DFT results

a-SiO2 with a surface OH coverage of 4.1 per nm², reaction O-H* + MoCl5 → O-MoCl4* + HCl at a full inhibitor layer of acetic acid (bound by AcOH + OH* → C2H3O2* + H2O; 3.4 per nm²), 1.45 nm² cell, gas at 10 Pa / transition-state theory on optB88-vdW//r2SCAN+rVV10 (remark: not checked against measurements; one patch of a glass that a learned potential made; the slab has a lower form; with estimated vibrations) / log10 of net reaction events per site per second at 250 °C, disregarding competing reactions: -12.2 / log10 of net reaction events per site per second at 400 °C, disregarding competing reactions: -9.6 / log10 of net reaction events per site per second at 550 °C, disregarding competing reactions: -7.9
W(110) (clean surface), reaction HfCp(NMe2)3 → Hf(C5H5)(NMe2)2* + NMe2* (HfCp(NMe2)3 = (cyclopentadienyl)tris(dimethylamido)hafnium) at a full inhibitor layer of thiophene (bound by thiophene → C4H4S*; 2.7 per nm²), 1.48 nm² cell, gas at 10 Pa / transition-state theory on rev-vdW-DF2//r2SCAN+rVV10 (remark: not checked against measurements; other bonds change too; the product can fall back, so it assumes a further step that takes 1 s; with estimated vibrations) / log10 of net reaction events per site per second at 150 °C, disregarding competing reactions: -11.9 / log10 of net reaction events per site per second at 250 °C, disregarding competing reactions: -12.4 / log10 of net reaction events per site per second at 350 °C, disregarding competing reactions: -13.6
Ru(0001) (clean surface), reaction OctPO3H2 → C8H18O3P* + H* (by C-H scission; OctPO3H2 = octylphosphonic acid), 1.57 nm² cell, gas at 10 Pa / transition-state theory on optB88-vdW//r2SCAN+rVV10 (remark: r2SCAN+rVV10 missed its lab check on sticking probabilities; assumes that the H is carried off; crowded by its periodic images; with estimated vibrations) / log10 of net reaction events per site per second at 150 °C, disregarding competing reactions: 3.4 / log10 of net reaction events per site per second at 250 °C, disregarding competing reactions: 4.2 / log10 of net reaction events per site per second at 350 °C, disregarding competing reactions: 4.2 / log10 of net reaction events per site per second at 450 °C, disregarding competing reactions: 4.1
amorphous Si3N4 with 4.3 NH2 and 4.3 NH per 100 Å² of surface, reaction [C4H6O2]H* + RuO4 → [C4H6O2]ORuO2(OH)* at a full inhibitor layer of butanoic acid (bound by nPrCOOH + NH2* → C4H7O2* + NH3; 4.3 per nm²), 1.16 nm² cell, gas at 10 Pa / transition-state theory on rev-vdW-DF2//r2SCAN+rVV10 (remark: not checked against measurements; its edge-sharing tetrahedra may be unusually reactive; one patch of a glass that a learned potential made; the slab has a lower form; with estimated vibrations) / log10 of net reaction events per site per second at 150 °C, disregarding competing reactions: -6.6 / log10 of net reaction events per site per second at 250 °C, disregarding competing reactions: -5.1 / log10 of net reaction events per site per second at 350 °C, disregarding competing reactions: -4.3
a-HfO2 with a surface OH coverage of 6.7 per nm², reaction Hf(NEtMe)4 → HfC12H32N4(H)* (in which the surface's O-H bond parts, with what it took from the surface in brackets; Hf(NEtMe)4 = tetrakis(ethylmethylamido)hafnium) at a full inhibitor layer of butanethiol (bound by BuSH + OH* → C4H9S* + H2O; 3.3 per nm²), less one molecule per cell,, 1.19 nm² cell, gas at 10 Pa / transition-state theory on ωB97M-V//r2SCAN+rVV10 (remark: not checked against measurements; from a constrained structure, not a true saddle; one patch of a glass that a learned potential made; the product can fall back, so it assumes a further step that takes 1 s; with estimated vibrations) / log10 of net reaction events per site per second at 150 °C, disregarding competing reactions: 3.3 / log10 of net reaction events per site per second at 250 °C, disregarding competing reactions: -1.2 / log10 of net reaction events per site per second at 350 °C, disregarding competing reactions: -4.3
a-Al2O3 with a surface OH coverage of 7.2 per nm², reaction O-H* + HfCl4 → O-HfCl3* + HCl, 1.11 nm² cell, gas at 10 Pa / transition-state theory on HSE06-D3(BJ)//r2SCAN+rVV10 (remark: r2SCAN+rVV10 missed its lab check on sticking probabilities; includes a surface proton's move; one patch of a glass that a learned potential made; other bonds change too; the saddle may be that of another motion; the slab has a lower form) / log10 of net reaction events per site per second at 150 °C, disregarding competing reactions: 3.9 / log10 of net reaction events per site per second at 250 °C, disregarding competing reactions: 4.1 / log10 of net reaction events per site per second at 350 °C, disregarding competing reactions: 4.1 / log10 of net reaction events per site per second at 450 °C, disregarding competing reactions: 4.0